Calculated properties

crystal, space group, system, functional, remark, result
FePt₂Ni, P4/mmm, "under uniaxial strain of -2.25% in the [001] direction, other dimensions fixed", HSEsol, -, magnetization M 1.41 μ_B/atom
ordered In₀.₂Al₀.₈N, R-3m, -, PET-OMat-S+D3(BJ) (machine-learned potential), -, E_f -1.03 eV/atom
ReAlB₄, P6/mmm, -, HSE12s, -, elastic stiffness coefficient c33 540.9 GPa; elastic stiffness coefficient c44 45.82 GPa; Hill-averaged Poisson ratio 0.303
Ca2InCuP2, P-6m2, -, DFT-LDA, -, volume 20.1 Å^3/atom
Mn5Pt, Cmmm, -, TM, -, magnetization M 0.75 μ_B/atom
Ba3HfZr2O9, P-3m1, +3.38% shear strain between [0001] and [11-20], MACE-MPA-0 (machine-learned potential), without LO-TO splitting, highest optical phonon frequency at Γ 752 cm-1
RaPbSO₆, P312, -, DFT-LDA, -, minimum optical phonon frequency ω_min at the Γ point (imaginary modes negative) 64.66 cm-1
BeZnCd₂Se₄, P-42m, -, r2SCAN meta-GGA, doubtful: the cell and its end members may not have kept one structure, ΔE_mix vs. P-43m BeZn₃Se₄ and P-43m BeCd₃Se₄ 12.67 meV/atom
Pt₂Pd₂Co₃Ni, C2/m, -, r2SCAN meta-GGA, -, average distance from Ni to its 12 nearest neighbors 2.659 Å; average distance from Co to its 12 nearest neighbors 2.659 Å
KAlSnO₄, I-4, -, DFT-LDA, doubtful: it relaxed to a cell whose proportions differ from the given one's by over 8%, minimum optical phonon frequency ω_min at the Γ point (imaginary modes negative) 134.1 cm-1
ordered MgSn₀.₂₅Ge₀.₇₅N₂, P1, -, DFT (PBEsol), -, B0 146 GPa
Ba₂RuZnN, P4/mmm, -, HSE06 hybrid DFT, -, elastic stiffness coefficient c33 276.5 GPa; elastic stiffness coefficient c44 20.97 GPa; Hill-averaged Poisson ratio 0.289; longitudinal wave speed cL in a polycrystal 4.039 km/s; transverse acoustic velocity vT in polycrystalline form 2.201 km/s; elastic-constant Debye temperature TD 249.9 K
Y4Cu3Ir, Im-3m, -, DFT (PBEsol), -, crystal density 7.737 g/cm3; mean nearest-neighbour distance 2.952 Å; lattice constant a 6.818 Å; average distance from Ir to its 8 nearest neighbors 2.952 Å; average distance from Cu to its 8 nearest neighbors 2.952 Å
BaSn2I6, R-3m, -, r2SCAN+rVV10, -, volume 44.0 Å^3/atom
PbGe₃Si₆, Imm2, -, DFT (PBEsol), -, minimum optical phonon frequency ω_min at the Γ point (imaginary modes negative) 29.88 cm-1
ordered Rb₀.₈K₀.₂H, R-3m, -, DFT (PBEsol), without LO-TO splitting, highest optical phonon frequency at Γ 739 cm-1
HfTiBS, R3m, -, vdW-DF3-opt1, -, "near-Fermi-level density of states (DOS, window half-width ≈ 0.2 eV) 0.466 states/eV per atom; mean Fermi velocity ⟨vF⟩ 3.710 10⁵ m/s"
Cs₄AuCuAs₂, C2/m, pressurized to 6 GPa, DD-r2SCANH, -, computed band gap Eg 1.42 eV
L12 Ni3Fe, Pm-3m, +2.4% biaxial strain in the (001) plane, r2SCAN meta-GGA, -, crystal density 8.700 g/cm3; mean nearest-neighbour distance 2.482 Å; d_min(Ni–first shell) 2.482 Å; first-shell Ni bond distance (max.) 2.544 Å; relative change in the (001) interplanar spacing -2.705 %
Rb2InLuS4, P2/m, on the lattice of Rb2InScS4, r2SCAN meta-GGA, -, mean nearest-neighbour distance 2.807 Å; mean distance d_avg of the 6 nearest atoms from the Lu site 2.686 Å
KInO₂, P6₃/mmc, (11-20) plane strained biaxially by -1%, HSE06 hybrid DFT, -, computed minimum direct energy gap 3.872 eV; elastic strain energy 1.766 meV/atom; mean in-plane stress (negative in compression) -1.978 GPa
Na₂ZnHfSeS₃, Cm, -, DFT (PBEsol), -, E_f -1.09 eV/atom
SrYAu₂Zn₂, P-3m1, -, r2SCAN meta-GGA, -, "near-Fermi-level density of states (DOS, window half-width ≈ 0.2 eV) 0.615 states/eV per atom; Drude plasma energy ħω_p averaged over directions 4.963 eV; ab-plane unscreened plasma frequency 5.744 eV; intraband plasma frequency ωp (E ∥ c) 2.813 eV; direction-averaged ρλ 13.43 10⁻¹⁶ Ω m²; (ρλ)_ab 10.47 10⁻¹⁶ Ω m²"
TlNaCdO₂, C2/m, -, DFT (PBEsol), doubtful, hole effective mass (harmonic mean over directions) 3.715 m_e